- Cu5SnAs (P4/mmm): r²SCAN ε2^inter(3 eV) 14, ε2^inter(5 eV) 7.3
- SrCaAsI (R3m): r2SCAN+rVV10 conduction-band effective mass 0.43 mₑ
- KCu4S3 (P4/mmm): r²SCAN width of the hyperbolic frequency range 0.00 eV, absorptive part ε2 of the interband dielectric function averaged from 800 to 2500 nm 2.6
- CrPd12Pt3 (P4/mmm): r²SCAN shortest Cr–Pd distance 2.73 Å, shortest Pd–Pd bond length 2.73 Å, shortest Pd–Pt distance 2.76 Å
- Pd8Zn3As2 (Cmmm): r²SCAN ε2^inter(0.5 eV) 94, ε2^inter(0.75 eV) 61, ε2^inter(1 eV) 48, ε2^inter(1.25 eV) 35, ε2^inter(1.5 eV) 26, ε2^inter(2 eV) 16
- Cu2InAlSe2S2 (C2): r²SCAN hole effective mass mh* at 13° from the (001) normal 1.1 mₑ, effective mass of holes in the b direction 1.2 mₑ, effective hole mass along a direction 13° from the a axis 1.7 mₑ
- CrV5O12 (C2): r2SCAN+U shifted to the HSE06 gap long-wavelength index of refraction 2.33, electronic part of the relative permittivity (εel) 5.41, n(589 nm) 2.71, Δn (long-wavelength limit) 0.222, optical anisotropy Δn (589 nm) 0.489, threshold energy for direct absorption of 1 per micrometer 2.23 eV
- Pt4GeSi3 (Pm): r²SCAN density ρ 12.6 g/cc
- MgSi (P21/m): r²SCAN (remark: metallic, and in good metals electrons carry most of the heat) ratio of bulk to shear moduli (K/G) 1.80, longitudinal sound velocity vL 7.03 km s⁻¹, shear sound velocity 3.97 km s⁻¹, average sound velocity 4.42 km s⁻¹, TD 493 K, amorphous limit of the lattice thermal conductivity 1.2 W/m·K
- La2ScAu3Ga4 (P-4m2): r²SCAN 400–700 nm absorption cross section per volume of a sphere in water in the small-particle limit 19 μm²/μm³, 700–1350 nm absorption cross section per volume of a sphere in water in the small-particle limit 5.5 μm²/μm³
- Pb(PF6)2 (P-4m2): r²SCAN r²SCAN bandgap excluding SOC 7.16 eV
- Ni16GeP5 (P-1): r²SCAN shortest Ni–P distance 2.17 Å, shortest Ni–Ge distance 2.37 Å
- La6CO2N2 (C2/m): r²SCAN La 5d electron count per atom (filled states) 1.7, mean energy of the filled lanthanum 5d states measured from the Fermi level -2.40 eV, La 4f electron count per atom (filled states) 0.2, mean energy of the filled lanthanum 4f states measured from the Fermi level -2.49 eV, C 2p electron count per atom (filled states) 3.0, mean energy of the filled carbon 2p states measured from the Fermi level -1.72 eV
- Cs5Br4Cl (Immm): HSE06 calculated minimum direct energy gap 5.60 eV, calculated Eg^SOC 5.44 eV, calculated minimum direct band gap with spin-orbit coupling 5.44 eV
- YFe2As2 (I4/mmm): r²SCAN enthalpy of formation -0.62 eV/atom
- Rh3Zn8 (C2/m): r²SCAN ε2^inter(3 eV) 11, ε2^inter(5 eV) 8.5